Crystal, Space group, Theory, Remark, net magnetization [Bohr magnetons per atom]
double perovskite Cs₂AgFeBr₆, -, r²SCAN+U, -, 0.00
Na₂MnB₂O₅, Aea2, DFT-PBE, -, 0.00
BaMgTaN3, Imm2, DFT-r2SCAN, -, 0.00
CoThV₂O₈, I4̄m2, r²SCAN+U, the magnetic order is undecided, 0.25
TaSe₃ (tantalum triselenide), P2₁/m, r²SCAN+rVV10, -, 0.00
Li₄HgP₂, R3̄m, DFT-r2SCAN, -, 0.00
LiFePdF6, P-421m, r²SCAN+U, -, 0.00
Ba₅CdPb₃, P6₃/mcm, DFT-r2SCAN, -, 0.00